First-principles data

Formula	Functional	V-Cl distance (reacting bond in the first reactant) [Å]	V-Cl Mayer bond order (reacting bond in the first reactant)	Hirshfeld charge on the V in the first reactant [e]
bimolecular gas-phase insertion step SiCl2 + VOCl3 → VO(SiCl3)Cl2	ωB97X-D3(BJ)	2.12	1.12	0.45